Computed values

La2Hf2O7 (space group C2/m, monoclinic) / MACE-MPA-0+D3(BJ) (machine-learned potential) (remark: without LO-TO splitting) / maximum zone-center phonon frequency (no LO-TO splitting) 719 cm⁻¹; vs measured: La2Hf2O7 (pyrochlore, Fd-3m): highest zone-centre phonon = 755 cm⁻¹ (powder, highest Raman-active mode, F2g, Raman spectroscopy)